Simulation summary

Task: estimate the PET-MAD-S 1.6 (machine-learned potential) result for InMg7 [P-6m2].
Answer: K0 40 GPa

Task: estimate the PBEsol result for Au2NiAg3In2 [C222].
Answer: K0 129 GPa

Task: estimate the HSE06 result for Ga2ScYN4 [P4/mmm].
Answer: K0 197 GPa

Task: estimate the PBEsol result for Al2RuTi [F-43m].
Answer: K0 172 GPa

Q: What does CHGNet 0.3.0 (machine-learned potential) give for Mo2NbTiO6 [R3] (remark: doubtful: it relaxed to a cell whose proportions differ from the given one's by over 8%)?
A: The K0 is 146 GPa.

Q: What does PBEsol give for ordered Hf0.5Zr0.5O2 [Cmmm]?
A: The K0 is 220 GPa.

Q: What does GAM give for Pd2AgAs [Fm-3m]?
A: The K0 is 102 GPa.

Q: What does HSE06 give for CdZnCuTi [Pmmm]?
A: The K0 is 102 GPa.

Q: What does PET-OMAD-S (machine-learned potential) give for Bi2In4Sr [C2/m]?
A: The K0 is 35 GPa.

Task: estimate the PBEsol result for CGe3 [P-4m2].
Answer: K0 101 GPa

Q: What does PET-OMAD-S (machine-learned potential) give for CdLiSeCl [R3m]?
A: The K0 is 30 GPa.

Q: What does EAM (force field) give for PtTa2 [I4/mcm]?
A: The K0 is 195 GPa.